First-principles data

According to r²SCAN, the (101) surface of Ru3ZnSi2 (space group P4/mmm) (11.1 Å film) has a surface energy of 2.47 J/m².

At the r²SCAN level, Mg2PdAu6(010) surface (space group #12) (5.9 Å film) shows a surface energy of 1.22 J/m².

At the r²SCAN level, LaRuPdSi2(100) surface (space group #119) (8.2 Å film) shows a surface energy of 1.57 J/m².

At the HSE12 level, SrSnS2(100) surface (space group #31) (10.4 Å film) (remark: doubtful: it includes the strain energy of another functional's geometry) shows a surface energy of 0.57 J/m².

At the GAM level, the (10-10) surface of Sc4Zn3Si (space group R-3m) (6.7 Å film) (remark: doubtful: it includes the strain energy of another functional's geometry) shows a surface energy of 1.67 J/m².

At the EAM (force field) level, TiAgCuAl(110) surface (space group #99) (4.0 Å film) shows a surface energy of 1.27 J/m².

At the r2SCAN+D3(BJ) level, the (001) surface of V4AgS8 (space group I-4m2) (14.4 Å film) (remark: doubtful: the reference from which the result counts may be unsound) shows a surface energy of -0.12 J/m².

At the SevenNet-l3i5 (machine-learned potential) level, Sr2AgZn(110) surface (space group #123) (10.9 Å film) shows a surface energy of 0.28 J/m².

At the r2SCAN+D3(BJ)-ATM level, CrB-type yttrium monosilicide(001) surface (11.4 Å film) shows a surface energy of 1.37 J/m².

At the r2SCAN+rVV10 level, Sr3NiAu(110) surface (space group #12) (12.0 Å film) shows a surface energy of 0.76 J/m².

At the rev-vdW-DF2 level, MgSc3Ir2(110) surface (space group #123) (6.6 Å film) (remark: doubtful: it includes the strain energy of another functional's geometry) shows a surface energy of 1.51 J/m².

At the SCAN+rVV10 level, AgBr3(11-20) surface (space group #166) (4.2 Å film) (remark: doubtful: it includes the strain energy of another functional's geometry) shows a surface energy of 0.14 J/m².

At the GGA-PBEsol level, KBr2(010) surface (space group #12) (7.4 Å film) shows a surface energy of 0.12 J/m².

At the GGA-PBEsol level, CaAs2(010) surface (space group #62) (7.6 Å film) shows a surface energy of 0.60 J/m².

At the GGA-PBEsol level, Pt2Cu5Ge(100) surface (space group #55) (7.9 Å film) shows a surface energy of 1.83 J/m².

At the GGA-PBEsol level, Ag2TeI4(100) surface (space group #87) (12.0 Å film) shows a surface energy of 0.22 J/m².

According to r²SCAN, ThCuPO(100) surface (space group #129) (3.9 Å film) has a surface energy of 1.34 J/m².

According to HSE, Ba2AuCu(110) surface (space group #225) (11.0 Å film) (remark: doubtful: it includes the strain energy of another functional's geometry) has a surface energy of 0.41 J/m².

According to r2SCAN+rVV10, Y5NiAu4(110) surface (space group #123) (7.5 Å film) (remark: doubtful: it includes the strain energy of another functional's geometry) has a surface energy of 1.29 J/m².

At the LDA level, NbCo2Al3(110) surface (space group #123) (8.0 Å film) (remark: doubtful: it includes the strain energy of another functional's geometry) shows a surface energy of 2.39 J/m².

According to LDA, LaRhNiSnAs(100) surface (space group #129) (8.6 Å film) (remark: doubtful: it includes the strain energy of another functional's geometry) has a surface energy of 1.20 J/m².

At the r²SCAN level, the (010) surface of Ba2SnGe (space group Amm2) (5.2 Å film) shows a surface energy of 0.60 J/m².

According to HSE03, FeB-type zirconium monosilicide(110) surface (5.0 Å film) (remark: doubtful: it includes the strain energy of another functional's geometry) has a surface energy of 1.95 J/m².

According to r2SCAN+SOC, Pt3Cu2(10-10) surface (space group #164) (7.0 Å film) (remark: doubtful: it includes the strain energy of another functional's geometry) has a surface energy of 2.17 J/m².